{"compound": "additional O atom in a-Ta50N32O18", "system": "mean across supercells", "method": "r2SCAN meta-GGA", "remark": "not checked against measurements; the glass itself settled at a site, which makes this unsure; a most stable site has a host atom moved to another place, and a lower one may have been missed; the chain of hops may not join up in DFT; exchange with the host's own atoms wasn't searched, and may be easier; a learned potential made the glass", "ZPE correction to the diffusion activation energy [eV]": -0.02}